Simulation summary

[r2SCAN+rVV10] a shorted capacitor of wurtzite Al0.67Sc0.33N (0001) on Ti-ended TiN(111) and under Ru(0001), 8 cation planes thick, ordered alloy with zigzag chains of the rarer cation, rock-salt TiN and hcp Ru strained to fit the film, abrupt single-domain model, polarized away from the top interface, at the interface that the polarization points toward (remark: not checked against measurements; the bottom electrode is strained by up to 5.6%): areal density of contacts from the film's Sc to the electrode's Ti = 25.3 per nm², shortest length of contacts from the film's Sc to the electrode's Ti = 2.78 Å, mean length of contacts from the film's Sc to the electrode's Ti = 3.68 Å, areal density of contacts from the film's Al to the electrode's Ti = 21.7 per nm², shortest length of contacts from the film's Al to the electrode's Ti = 2.99 Å, mean length of contacts from the film's Al to the electrode's Ti = 3.01 Å